1. In2O3 (cubic, Ia-3) with a substitutional Mn content of 9.5×10²⁰/cm³ (3.12% of In lattice sites), ordered neutral dopants, site CN = 6 (O neighbors), undoped-host lattice (r2SCAN), site sym. 2, w/o SOC: TASK on r2SCAN geometries (remark: not checked against measurements; another form is close in energy, and other methods may prefer it) average position of the lowest minority-spin Mn d state in the conduction band above E_VBM 5.21 eV, bottom of the lowest-lying minority-spin manganese d band in the conduction band above the valence-band edge 4.89 eV, minority-spin lowest Mn d band top in the conduction band, referenced to the valence band maximum 5.37 eV, electron filling of the lowest spin-minority Mn d-derived level in the conduction band 0.0 %, percentage of the lowest minority-spin Mn d level in the conduction band residing on Mn 83 %